PET-OMAD-S (machine-learned potential) predicts that AuAg2In (#123) has a ΔEf of -0.10 eV per atom.
HSE06 hybrid DFT predicts that YTaN2 (#166) has an elastic stiffness constant C13 of 170.4 GPa, an elastic stiffness constant C33 of 463.2 GPa, an elastic stiffness constant C44 of 187.2 GPa, an isotropic Poisson ratio (VRH) of 0.247, a polycrystalline longitudinal sound velocity of 6.767 km/s and a polycrystalline shear wave velocity of 3.922 km/s.